Calculated properties

Within rev-vdW-DF2, the band of the rock of NH2 bonded to Si (the highest in wavenumber of 3 such; one mode per cell) at the reacting site after the step N-H* + Hf(NMe2)4 → N-Hf(NMe2)3* + HNMe2 on β-Si3N4(0001) with NH2 and NH coverages of 6.0 and 6.0 nm⁻² (in-plane cell area of 1.5 nm²) (remark: not checked against measurements; the product may have lower forms) is found to have an infrared band strength per cell for out-of-plane polarisation of 6.5 km/mol. The band of the O-H stretch of weakly hydrogen-bonded OH bonded to Si (2 modes per cell) at the reacting site before the step O-H* + O-HfCl3* → (O)2HfCl2* + HCl (earlier: HfCl4 binds at O-H and loses Cl as HCl) on a-SiO2 (4.1 OH/nm²) (in-plane cell area of 1.5 nm²) was studied in rev-vdW-DF2 (remark: not checked against measurements; one small patch, and a learned potential made the glass), where its infrared band strength per cell for out-of-plane polarisation equals 220 km/mol. Within rev-vdW-DF2, the band of the bend of OH bonded to two Al (the highest in wavenumber of 5 such; one mode per cell) at the reacting site after the step O-H* + MoCl5 → O-MoCl4* + HCl on hydroxylated α-Al2O3(0001) slab bearing 15.3 bridging OH per square nanometer of surface (in-plane cell area of 1.4 nm²) (remark: not checked against measurements; the product may have lower forms) is found to have an infrared band strength per cell for out-of-plane polarisation of 0.3 km/mol. Within rev-vdW-DF2, the band of the twist of BH2 bonded to Ge and Si (one mode per cell) at the reacting site after the step BH3(g) → BH2* + H* (at the two atoms of one dimer (bare Si and bare Ge)) on Si(001)-(2×1) slab with the remaining surface sites passivated by hydrogen (in-plane cell area of 2.4 nm²) (remark: not checked against measurements; the product may have lower forms) is found to have an infrared band strength per cell for out-of-plane polarisation of 0.0 km/mol. The band of the skeletal bend at CH bonded to two C (mixed with the bend of CH bonded to two C and Cu; C-C stretch of CH bonded to two C; the 2nd highest in wavenumber of 5 such; one mode per cell) at the reacting site after the step aniline → NHPh* + H* (aniline dissociates at a bond to H) on clean Cu(111) (in-plane cell area of 0.9 nm²) was studied in r2SCAN+rVV10 (remark: not checked against measurements; the product may have lower forms), where its infrared band strength per cell for out-of-plane polarisation equals 1.2 km/mol. Within DFT (PBEsol), the band of the symmetric N-C stretch of CH3 bonded to N (mixed with the rock of CH3 bonded to N; one mode per cell) at the reacting site before the step NMe2* + H* → HNMe2 (earlier: HNMe2 dissociates at a bond to H) on clean Ru(0001) (in-plane cell area of 1.0 nm²) (remark: not checked against measurements) is found to have an infrared band strength per cell for out-of-plane polarisation of 4.4 km/mol. Within DFT (PBEsol), the band of the bend of OH bonded to Hf (one mode per cell) at the reacting site before the step O-H* + SiMe3Cl → O-SiMe3* + HCl on hydroxylated monoclinic HfO2(-111), with 2.3 terminal OH and 2.3 bridging OH per nm² (1.3 nm² cell) (remark: not checked against measurements; rough, from few k-points) is found to have a per-cell infrared absorption intensity summed over x and y in the surface plane of 86 km/mol. The band of the Ge-Si stretch of SiH3 bonded to Ge (2 modes per cell) at the reacting site after the step Si2H6(g) → SiH3* + SiH3* (at the two atoms of one dimer (bare Ge and bare Ge)) on otherwise H-covered Ge(001)-2×1 (2.6 nm² cell) was studied in DFT (PBEsol) (remark: not checked against measurements; the product may have lower forms; rough, from few k-points), where its per-cell infrared absorption intensity summed over x and y in the surface plane equals 1.9 km/mol. Within rev-vdW-DF2, the band of the antisymmetric As-H stretch of AsH2 bonded to Si (one mode per cell) at the reacting site after the step AsH3(g) → AsH2* + H* (at the two atoms of one dimer (bare Si and bare Si)) on clean Si0.5Ge0.5(001)-2×1 (2.5 nm² cell) (remark: not checked against measurements; the product may have lower forms) is found to have an infrared band strength per cell for out-of-plane polarisation of 5.0 km/mol.